{"compound": "Hf at the Σ5 (310)[001] symmetric tilt grain boundary in bcc Mo", "system": "one solute atom per 0.78 nm²", "method": "r²SCAN", "remark": "not checked against measurements", "energy change on moving the solute from a substitutional site in bulk Mo to its most stable site on either fracture surface [eV]": -0.86}